First-principles data

compound  space group  theory  result
BiAg<sub>4</sub>Li<sub>8</sub>Sb<sub>3</sub>  P-43m  r2SCAN meta-GGA  cell volume per atom 18.4 A^3/atom
Ga<sub>2</sub>Pd<sub>5</sub>O<sub>8</sub>  C2/m  r2SCAN, with independent particles  k<sub>film</sub>(193 nm) 1.37; thin-film refractive index (n) at λ = 193 nm 2.03